Crystal	Symmetry	Method	Result	experiment
monoclinic PoS2	C2/m	HSE06	computed bandgap 1.59 eV	-
La6Bi3AsTe2	C2/m	r2SCAN+rVV10	occupied Te 5s band center relative to the Fermi level -12.08 eV; Te 5p electron count per atom (filled states) 4.4; occupied Te 5p band center relative to the Fermi level -3.87 eV	-
orthorhombic MnPd5Au6	Immm	r²SCAN	Mn 3d electron count per atom (filled states) 5.4; occupied Mn 3d band center relative to the Fermi level -3.40 eV; Pd 4d electron count per atom (filled states) 9.5; occupied Pd 4d band center relative to the Fermi level -2.20 eV; Au 5d electron count per atom (filled states) 9.7; occupied Au 5d band center relative to the Fermi level -4.28 eV	-
hexagonal Hf4AuGaC2	P-6m2	r²SCAN	unscreened Drude plasma energy 4.16 eV; lowest of the three principal unscreened plasma energies 2.43 eV; lowest plasmon energy 15.53 eV; solar absorptance of an opaque sample 47 %; light transmittance τ_v of a 10 nm layer 31 %; bandwidth of hyperbolic dispersion 0.00 eV	-
orthorhombic MgFeTi4O10	Amm2	r2SCAN+U	bulk modulus B_0 181 GPa	-
triclinic ZnAl2Te3Se	P1	r2SCAN+rVV10	energy above the convex hull 13 meV/atom; cohesive energy (E_coh) 3.41 eV atom⁻¹; calculated density 4.79 g/cm^3; DFT+SOC formation energy -0.637 eV atom⁻¹	-
tetragonal Pd5Au2Bi	I4/mmm	r²SCAN	unscreened Drude plasma energy 4.20 eV; lowest of the three principal unscreened plasma energies 4.05 eV; LSPR quality factor −ε′/ε″ (λ = 633 nm) 0.38; solar absorptance of an opaque sample 35 %; light transmittance τ_v of a 10 nm layer 22 %; bandwidth of hyperbolic dispersion 0.00 eV	-
monoclinic In2Ga3Bi	C2/m	r²SCAN	bandwidth of hyperbolic dispersion 0.00 eV; average interband ε₂ between 800 and 2500 nm 70	-
rhombohedral Ca2Pd3Au	R-3m	r²SCAN	real dielectric function ε_1(633 nm) -7.9; imaginary part of the dielectric constant at a wavelength of 633 nm 16	-
NbRh4Ga5	P4/mmm	r²SCAN	real dielectric function ε_1(633 nm) -0.63; imaginary part of the dielectric constant at a wavelength of 633 nm 18	-
orthorhombic Rb2Cu2HfTe4	C222	r2SCAN+rVV10 shifted to the HSE06 gap	computed offset of the absorption onset above the band gap 0.44 eV; direct-transition absorption onset at α = 10 × 10⁴ cm⁻¹ 2.78 eV; absorption coefficient at 589 nm from direct transitions 0.00 per μm; theoretical maximum power conversion efficiency of a 0.5 μm thick solar cell from direct absorption 11.8 %	-
RbK2BiBr6	R3	r2SCAN+rVV10 shifted to the HSE06 gap	direct-transition absorption onset at α = 1 × 10⁴ cm⁻¹ 4.58 eV; computed offset of the absorption onset above the band gap 0.02 eV; direct-transition absorption onset at α = 10 × 10⁴ cm⁻¹ 4.61 eV; absorption coefficient at 589 nm from direct transitions 0.00 per μm; theoretical maximum power conversion efficiency of a 0.5 μm thick solar cell from direct absorption 0.0 %	-
monoclinic Li4Ni3Mn(PO4)4	Pm	r2SCAN+U	O 2p electron count per atom (filled states) 5.1; oxygen 2p band centre (filled states only, valence band top at zero) -4.27 eV	-
orthorhombic LaPO4	Pnma	r2SCAN shifted to the HSE06 gap	n_∞ 1.68; ion-clamped dielectric constant 2.83; refractive index at a wavelength of 589 nm 1.70; zero-frequency electronic birefringence Δn(0) 0.021; birefringence value (Δn) at λ = 589 nm 0.021; Abbe no. 65	LaPO4 (monazite, P21/c): refractive index = 1.785 (at 589 nm, least principal value)
hexagonal Hf3CuAl3Ge2	P-62m	r²SCAN	shear modulus of elasticity 74.6 GPa; Young's modulus of elasticity 189 GPa; Poisson ratio 0.27; calculated density 9.18 g/cm^3; bulk modulus B 136 GPa; elastic anisotropy (universal index) 0.29	-
monoclinic Na3SmDy2Se6	C2/m	r2SCAN+rVV10 shifted to the HSE06 gap	RI (λ = 589 nm, ⊥ ab plane) 2.41; RI at 589 nm (along b) 2.60; n (E ∥ a, λ = 589 nm) 2.60	-
rhombohedral GeSbTe3	R-3	r2SCAN+rVV10	energy separation between the two highest valence bands 0.92 eV	-
orthorhombic CsBeScSe3	Cmcm	HSE06	computed smallest valence-to-conduction band separation at the same k-point 2.59 eV; computed electronic band gap E_g with SOC included 2.44 eV	-
C18H8Cl2CuI2N2O2	P21/c	r2SCAN+rVV10	N-site V_zz -5.31 ×10²¹ V/m²; EFG asymmetry parameter η at the N site 0.02; magnitude of the N quadrupole coupling constant 2.63 MHz; highest N NQR frequency 1.98 MHz; Cu-site V_zz 2.83 ×10²¹ V/m²; EFG asymmetry parameter η at the Cu site 0.67	-
orthorhombic GdPdAl	Pnma	r²SCAN	computed bandgap 0.00 eV	-
monoclinic Zr2Cr3Mn	C2/m	r²SCAN	mean Bader basin volume V_Bader of Zr 16.1 Å3; mean Bader basin volume V_Bader of Cr 16.6 Å3; mean Bader basin volume V_Bader of Mn 17.5 Å3	-
tachyhydrite (CaMg2Cl6·12H2O)	-	r2SCAN+rVV10	bulk modulus B_0 16 GPa	-
orthorhombic CuRhGeS4	Imma	r2SCAN shifted to the HSE06 gap	computed offset of the absorption onset above the band gap 0.14 eV; direct-transition absorption onset at α = 10 × 10⁴ cm⁻¹ 2.07 eV; absorption coefficient at 589 nm from direct transitions 10 per μm; theoretical maximum power conversion efficiency of a 0.5 μm thick solar cell from direct absorption 28.4 %	-
rhombohedral KAcTeSe	R3m	HSE06	computed bandgap 2.68 eV	-
hexagonal Na2MgSi	P6_3/mmc	r2SCAN shifted to the HSE06 gap	n_o(589 nm) 4.03; c-axis refractive index at 589 nm 3.74	-
tetragonal ordered Mg0.8Zn0.2Pt	P4/mmm	r²SCAN	CIE 1976 lightness 82; a* coordinate in CIELAB color space 2; CIELAB b* (+ yellow, − blue) 3; colour coordinate C* (CIELAB) 4	-
tetragonal Ni2AgZn3	P4/mmm	r²SCAN	(ρλ)_max (worst transport axis) 10.7 ×10⁻¹⁶ Ω m²	-
orthorhombic Ca14MgAl	Amm2	r²SCAN	mean Bader basin volume V_Bader of Ca 33.9 Å3; mean Bader basin volume V_Bader of Mg 72.0 Å3; mean Bader basin volume V_Bader of Al 70.2 Å3	-
Ca5Ir2Bi	I4/mcm	r²SCAN	Drude plasma frequency 2.26 eV; v_F,rms 3.54 ×10⁵ m/s; ρ·λ 36.7 ×10⁻¹⁶ Ω m²; minimum plasma frequency 1.93 eV; Drude plasma energy (maximum over directions) 2.40 eV; product of bulk resistivity and mean free path (ρ_0λ) along the optimal axis 31.4 ×10⁻¹⁶ Ω m²	-
monoclinic NaCSO3Cl3·H2O	P2_1/c	r²SCAN	r²SCAN bandgap excluding SOC 5.03 eV	-
tetragonal Ru4InSn6	I-42m	r²SCAN	real dielectric function ε_1(633 nm) 13; imaginary part of the dielectric constant at a wavelength of 633 nm 15	-
triclinic TlCeGeS4	P-1	r2SCAN+rVV10	hole effective mass m_h* at 2° from [100] 37 m_0	-